First-principles data

Ca2SnSe3 (P-3m1) (on the lattice of Ca2SnS3) was studied in DFT (LDA), where its calculated band gap equals 0.63 eV. Within HISS, Ag5Sn (P2/m) is found to have a calculated band gap of 0.00 eV.